Formula, Case, Method, Remark, Arrhenius activation energy of molecular desorption (250 °C) [eV], Log10 of the prefactor of molecular desorption in s⁻¹ (250 °C), Log10 of the rate constant of molecular desorption in s⁻¹ (150 °C), Log10 of the rate constant of molecular desorption in s⁻¹ (250 °C), Log10 of the rate constant of molecular desorption in s⁻¹ (350 °C)
bare W(110) surface, "trimethylaluminium adsorbed on a full inhibitor layer of bis(dimethylamino)dimethylsilane (bound by SiMe2(NMe2)2 → SiC4H12N* + C2H6N*; 1.3 per nm²), less one molecule per cell,, 1.48 nm² cell", transition-state theory on r2SCAN+rVV10, not checked against measurements; with estimated vibrations, 2.20, 19.3, -6.9, -1.9, 1.5